harmonic transition-state theory on r2SCAN+rVV10//rev-vdW-DF2 gives the reaction Ir(EtCp)(chd)* → Ir(cyclo[C(CHCH3)CHCHCHCH])(chd)* + H* on Ir(211) precovered with 7.7 O per nm² (1.82 nm² cell, chd: 1,3-cyclohexadiene) (remark: the same calculation in rev-vdW-DF2 missed its lab check on clean surfaces' barriers; an adsorbate's ring lies on the surface, and has nearly left its metal; DFT didn't follow the whole path; may be too fast, as any rise to the separated fragments isn't counted) a decadic logarithm of the forward rate coefficient in s⁻¹ at 200 °C of 2.1, a decadic logarithm of the forward rate coefficient in s⁻¹ at 300 °C of 3.9 and a decadic logarithm of the forward rate coefficient in s⁻¹ at 400 °C of 5.3.